First-principles data

the reaction CF3C(O)O* → CF2C(O)O* + F* on Rh(100) | rev-vdW-DF2 | breaking C-F bond distance at the TS: 2.09 angstrom | magnitude of the TS imaginary frequency with the slab atoms held fixed: 213 1/cm | transition-state net Bader charge of the adsorbate: -1.01 e | zero-point energy correction to the forward activation energy: -0.08 eV